Simulation summary

At the r2SCAN level, Ti3Zn3C [Fd-3m] shows a per-axis rms displacement of Ti atoms from equilibrium at 0 K of 0.041 Å, a per-axis rms displacement of Zn atoms from equilibrium at 0 K of 0.041 Å and a per-axis rms displacement of C atoms from equilibrium at 0 K of 0.054 Å.
According to r2SCAN+SOC, p-type carriers in paraelectric LN has a Seebeck coefficient at 900 K and a carrier concentration of 1e+18 cm⁻³ of 911 uV/K, a Seebeck coefficient at 900 K and a carrier concentration of 1e+19 cm⁻³ of 713 uV/K, a Seebeck coefficient at 900 K and a carrier concentration of 1e+20 cm⁻³ of 515 uV/K and a Seebeck coefficient at 900 K and a carrier concentration of 1e+21 cm⁻³ of 320 uV/K.
At the r2SCAN+rVV10 and r2SCAN level, Se2S [P21] shows a 44 component of the elastic stiffness tensor in Voigt notation of 8.5 GPa, a 55 component of the elastic stiffness tensor in Voigt notation of 8.9 GPa, a 66 component of the elastic stiffness tensor in Voigt notation of 4.2 GPa, a 15 component of the elastic stiffness tensor in Voigt notation of -0.3 GPa, a 25 component of the elastic stiffness tensor in Voigt notation of 1.3 GPa and a 35 component of the elastic stiffness tensor in Voigt notation of 2.5 GPa.
At the r2SCAN level, CaYON [P4/mmm] shows a static dielectric constant κ of 42.1.